Calculated properties

[LDA] AlAuInSc in Pmmm, No. 47, with the lattice vectors of ScInGaAl: average DOS within approximately ±0.2 eV of the Fermi level = 0.453 states/eV per atom
[r2SCAN] CdZn2Zr in F-43m, No. 216: average DOS within approximately ±0.2 eV of the Fermi level = 0.358 states/eV per atom, mean magnitude of the group velocity on the Fermi surface = 5.166 10⁵ m/s, isotropically averaged Drude plasma energy = 4.219 eV, ⟨ρλ⟩ (orientational average) = 17.25 10⁻¹⁶ Ω m²
[optB88-vdW] Al3MnRh2 in P4/mmm, No. 123: average DOS within approximately ±0.2 eV of the Fermi level = 0.341 states/eV per atom, degree of spin polarisation around EF = -3.40 %, maximum local spin moment = 2.313 μB
[PBEsol] Se2SnTa in P-6m2, No. 187, -2.25% [1-100] uniaxial strain, lateral dimensions fixed: average DOS within approximately ±0.2 eV of the Fermi level = 0.386 states/eV per atom, mean magnitude of the group velocity on the Fermi surface = 5.156 10⁵ m/s, strain-induced change in total energy = 5.274 meV/atom, stress along the uniaxial loading direction (positive for tension) = -3.380 GPa
[r2SCAN] CRuTiW in P-6m2, No. 187: average DOS within approximately ±0.2 eV of the Fermi level = 0.483 states/eV per atom
[SCAN] ordered Ga0.75Al0.25P0.5Sb0.5 in P3m1, No. 156, +2% [11-20] uniaxial strain, lateral dimensions fixed: average DOS within approximately ±0.2 eV of the Fermi level = 0.032 states/eV per atom
[MS1] LaPtSiSn2 in I4mm, No. 107: average DOS within approximately ±0.2 eV of the Fermi level = 0.273 states/eV per atom
[r2SCAN] Co2Si2TaTi in Amm2, No. 38, -3.6% biaxial strain parallel to (010), zero out-of-plane strain: average DOS within approximately ±0.2 eV of the Fermi level = 0.638 states/eV per atom, strain-induced change in total energy = 46.89 meV/atom, mean biaxial stress (tension positive) = -17.48 GPa
[r2SCAN] Bi2BrO4Tm in P4/mmm, No. 123, (001) in-plane biaxial strain of -0.75%: average DOS within approximately ±0.2 eV of the Fermi level = 0.647 states/eV per atom, degree of spin polarisation around EF = -100 %, maximum local spin moment = 1.919 μB, strain-induced change in total energy = 1.439 meV/atom, mean biaxial stress (tension positive) = -1.858 GPa
[r²SCAN+rVV10] cubic perovskite SrFeO3 in Pm-3m, -3% biaxial strain in the (110) plane: average DOS within approximately ±0.2 eV of the Fermi level = 0.182 states/eV per atom, degree of spin polarisation around EF = -9.65 %, maximum local spin moment = 3.149 μB; vs measured: unstrained SrFeO3 (cubic perovskite, Pm-3m): ordered moment 2.7 μB (for Fe, 77 K, stoichiometric, helical order)
[WC] CoLaSi in I4_1md, No. 109, with the lattice vectors of LaPdSi: average DOS within approximately ±0.2 eV of the Fermi level = 1.167 states/eV per atom
[HSE06] InPd2Zn in Fm-3m, No. 225: average DOS within approximately ±0.2 eV of the Fermi level = 0.296 states/eV per atom, mean magnitude of the group velocity on the Fermi surface = 12.13 10⁵ m/s
[LDA] GeTa in I4_1md, No. 109, with the lattice vectors of TaP: average DOS within approximately ±0.2 eV of the Fermi level = 0.768 states/eV per atom, mean magnitude of the group velocity on the Fermi surface = 2.652 10⁵ m/s
[HSE06] AlCu2Ni2 in I4/mmm, No. 139, +2% biaxial strain parallel to (001), zero out-of-plane strain (remark: doubtful: it relaxed to a cell whose proportions differ from the given one's by over 8%): average DOS within approximately ±0.2 eV of the Fermi level = 0.242 states/eV per atom, strain-induced change in total energy = 8.831 meV/atom, mean biaxial stress (tension positive) = 5.780 GPa
[HSE06] ZrV2Ga4 in I4/mmm: average DOS within approximately ±0.2 eV of the Fermi level = 0.254 states/eV per atom
[PBEsol] ordered Tl2Sb0.5P0.5Bi in I-4, No. 82, with the lattice vectors of In4SbPBi2: average DOS within approximately ±0.2 eV of the Fermi level = 0.145 states/eV per atom
[PBEsol] HfZrCSe in P63mc: average DOS within approximately ±0.2 eV of the Fermi level = 0.182 states/eV per atom, Voigt–Reuss–Hill shear modulus = 118.3 GPa, E_VRH = 287.8 GPa, C11 = 299.6 GPa, C12 = 86.85 GPa, C13 = 109.0 GPa
[HSEsol] infinite-layer LaNiO2: average DOS within approximately ±0.2 eV of the Fermi level = 0.071 states/eV per atom, degree of spin polarisation around EF = 67.75 %, maximum local spin moment = 0.984 μB
[PBEsol] AgCu4Y in F-43m, No. 216: average DOS within approximately ±0.2 eV of the Fermi level = 0.578 states/eV per atom, Voigt–Reuss–Hill shear modulus = 42.23 GPa, E_VRH = 113.9 GPa, C11 = 181.9 GPa, C12 = 97.28 GPa, C44 = 42.17 GPa
[r2SCAN] Mg3PtZn2 in P4/mmm, No. 123, with the lattice vectors of Mg3PtAu2: average DOS within approximately ±0.2 eV of the Fermi level = 0.266 states/eV per atom, isotropically averaged Drude plasma energy = 7.379 eV, unscreened plasma energy in the basal plane = 7.415 eV, bare c-axis plasma frequency ωp,c = 7.306 eV, ⟨ρλ⟩ (orientational average) = 10.54 10⁻¹⁶ Ω m², (ρλ)_ab = 10.38 10⁻¹⁶ Ω m²
[rVV10] Pd3SeS5 in R3: average DOS within approximately ±0.2 eV of the Fermi level = 0.343 states/eV per atom, Voigt–Reuss–Hill shear modulus = 29.46 GPa, E_VRH = 75.77 GPa, C11 = 153.4 GPa, C12 = 55.04 GPa, C13 = 37.26 GPa
[PBEsol] SbSrTi in I4/mmm, No. 139, with the lattice vectors of SrScSb: average DOS within approximately ±0.2 eV of the Fermi level = 1.080 states/eV per atom, degree of spin polarisation around EF = 17.78 %, maximum local spin moment = 1.233 μB
[HSE06] ordered In0.5Al0.5P0.25Sb0.75 in R3m, No. 160: average DOS within approximately ±0.2 eV of the Fermi level = 0.022 states/eV per atom
[LDA] ScRhCu2 in P4/mmm: average DOS within approximately ±0.2 eV of the Fermi level = 0.180 states/eV per atom
[optB86b-vdW] CuLi2 in P4/mmm, No. 123, with the lattice vectors of Ag2Cu: average DOS within approximately ±0.2 eV of the Fermi level = 0.380 states/eV per atom
[r²SCAN+D3(BJ)] F6LiTe in Fm-3m, No. 225, with the lattice vectors of AgTeF6: average DOS within approximately ±0.2 eV of the Fermi level = 0.526 states/eV per atom
[OFR2] BaGa3La2 in P4/mmm, No. 123 (remark: doubtful: the cell isn't fully relaxed): average DOS within approximately ±0.2 eV of the Fermi level = 0.708 states/eV per atom
[LDA+SOC] Al2ZnZr in P4/mmm, No. 123, at 1.5 GPa: average DOS within approximately ±0.2 eV of the Fermi level = 0.244 states/eV per atom, mean magnitude of the group velocity on the Fermi surface = 8.297 10⁵ m/s
[WC] ordered In0.875Al0.125 in P-6m2, No. 187: average DOS within approximately ±0.2 eV of the Fermi level = 0.450 states/eV per atom
[r2SCAN] Cu2MnSSe3Sn in Cm, No. 8: average DOS within approximately ±0.2 eV of the Fermi level = 0.035 states/eV per atom, degree of spin polarisation around EF = 61.88 %, maximum local spin moment = 4.328 μB
[WC] AlGaMn in P4_2/mmc, No. 131: average DOS within approximately ±0.2 eV of the Fermi level = 0.503 states/eV per atom, degree of spin polarisation around EF = -2.49 %, maximum local spin moment = 1.381 μB
[PBEsol] As4B2Ga3N in R3m, No. 160, with the lattice vectors of Ga3B2NP4: average DOS within approximately ±0.2 eV of the Fermi level = 0.117 states/eV per atom